Crystal	Symmetry	System	Functional	Electronic density of states near the Fermi level (within about 0.4 eV) [states/eV per atom]
tetragonal Nb4N5	I4/m	-	HSE06	0.163
trigonal ZrHfCS	P-3m1	neutral sulfur on the carbon site (next to 6 Zr), 32 atoms/cell	HSE06	0.227
trigonal TiWSi2C4	P3m1	tin dopant on a silicon site (site 2 of 2), x_Sn = 25%	r2SCAN	0.270
tetragonal CdPd5P	P4/mmm	sulfur dopant on a phosphorus site, 1 out of 4	r2SCAN	0.334